When cubic MgScIrPb in F-43m, #216 is calculated with r2SCAN, the mass density is 10.49 g/cm³, the mean NN distance is 2.888 Å, the unit-cell edge length a is 6.669 Å and the average Pb-site bond length (8 nearest neighbors) is 2.888 Å. We ran r2SCAN on orthorhombic CsRbNa2Ti2O6 in Amm2, #38 (under uniaxial strain of +2.4% in the [100] direction) and found that its static k value is 11. When stannite Cu2ZnGeTe4 (under uniaxial strain of +1.5% in the [100] direction) is calculated with r2SCAN, the cell length c is 11.91 Å, the mass density is 5.893 g/cm³, the mean NN distance is 2.583 Å, the shortest Cu nearest-neighbour distance is 2.557 Å, the maximum distance from Cu to its first-shell neighbors is 2.558 Å and the ⟨ε_⊥⟩ is -0.530 %. Measurements on unstrained Cu2ZnGeTe4 (I-42m) find c = 11.918 Å (reported as stannite, Cu/Zn disorder likely, X-ray diffraction). Measurements on unstrained Cu2ZnGeTe4 (stannite, I-42m) find a density of 6.067 g/cm³ (300 K, X-ray). We ran PBEsol+DMFT on double perovskite Ba2MnWO6 in Fm-3m, #225 (remark: not the ground state) and found that its largest long-lived d-shell local moment in the paramagnetic state is 4.809 Bohr magnetons and its largest instantaneous d-shell moment m_inst is 4.828 Bohr magnetons. We ran r2SCAN+rVV10 on 1T-HfS2 in P-3m1, #164 (remark: doubtful: two programs disagree under rev-vdW-DF2) and found that its volume is 22 A^3/atom. We ran PBEsol on orthorhombic Hg2ZnSeTe2 in Imm2, #44 (under uniaxial strain of -2.4% in the [100] direction) and found that its volume is 30 A^3/atom. When monoclinic AgHg2GaSe3S in Cm, #8 is calculated with PET-OMAD-S (machine-learned potential), the heat of formation is -0.3 eV/atom. We ran LDA on monoclinic Sn2GeSi in C2, #5 and found that its volume is 26 A^3/atom. We ran PBEsol on HfO2 in P42/nmc (at 7.5 GPa) and found that its compression modulus is 246 GPa. In the lab, HfO2 (PbCl2 type, Pnma) at ambient pressure shows a bulk modulus of 340 GPa. We ran PBEsol on trigonal InAl3N2As2 in P3m1, #156 (biaxially strained by +0.5% in the (11-20) plane) and found that its unit-cell edge length a is 3.654 Å, its cell length c is 12.19 Å, its mass density is 4.422 g/cm³, its mean NN distance is 2.162 Å, its shortest N nearest-neighbour distance is 1.882 Å and its maximum distance from N to its first-shell neighbors is 2.185 Å. When orthorhombic Na3TaSe2S2 in Fmm2, #42 is calculated with r2SCAN+D3(BJ)-ATM, the heat of formation is -1.2 eV/atom. When tetragonal TaWSi2As2 in P4mm, #99 is calculated with r2SCAN, the heat of formation is -0.3 eV/atom. We ran LDA on hexagonal K2SeS in P63mc, #186 (biaxially strained by +1.5% in the (0001) plane) and found that its elastic strain energy is 2.180 meV per atom and its average in-plane normal stress (+ tensile, − compressive) is 0.817 GPa. We ran PBEsol on In3AlP3As in Amm2 (+1.2% biaxial strain in the (010) plane) and found that its elastic strain energy is 2.916 meV per atom and its average in-plane normal stress (+ tensile, − compressive) is 1.563 GPa. When rhombohedral HgGa4Sb4Te in R3m, #160 (under uniaxial strain of +2% in the [11-20] direction, other dimensions fixed) is calculated with r2SCAN (remark: doubtful: differences from other cells or methods may come from unequal k-meshes, smearings or other settings), the lowest optical phonon frequency at Γ (imaginary shown as negative) is 21.39 cm-1. When monoclinic AlIn3P3Sb in Pm, #6 (under uniaxial strain of -2.4% in the [100] direction) is calculated with r2SCAN (remark: without LO-TO splitting), the highest-frequency Γ mode without LO–TO splitting is 421 cm-1. When CaMg2Bi2 in P-3m1 is calculated with PBEsol (remark: without LO-TO splitting), the highest-frequency Γ mode without LO–TO splitting is 233 cm-1. When hexagonal KTlO2 in P63/mmc, #194 (in the unit cell of KInO2) is calculated with PBEsol (remark: doubtful), the static k value is 11. When tetragonal CuInSn in P4/nmm, #129 is calculated with PET-OMat-S (machine-learned potential), the volume is 22 A^3/atom. We ran PBEsol on Ba2V3O9 in P21 (+2.25% uniaxial strain along [001], other dimensions held) (remark: without LO-TO splitting) and found that its highest-frequency Γ mode without LO–TO splitting is 904 cm-1. When hexagonal Ti3Mo3Ge2Si in P-62m, #189 (under uniaxial strain of -1% in the [0001] direction) is calculated with PBEsol, the lowest optical phonon frequency at Γ (imaginary shown as negative) is 131.4 cm-1. We ran r2SCAN on AgPt in P4/nmm (2 + 2 superlattice) and found that its (ρλ)_c is 16.47 10⁻¹⁶ Ω m². We ran PBEsol on Si2N2O in Cmc21 (+3% biaxial strain in the (001) plane) and found that its lowest optical phonon frequency at Γ (imaginary shown as negative) is 189.3 cm-1, its average lattice thermal conductivity at 300 K is 99.92 W/mK and its lattice thermal conductivity (κ_xx + κ_yy + κ_zz)/3 at 300 K with one isotope per element is 101.7 W/mK. We ran r2SCAN on Sr6ZrO8 in Fm-3m (at 8 GPa) (remark: without LO-TO splitting) and found that its highest-frequency Γ mode without LO–TO splitting is 594 cm-1.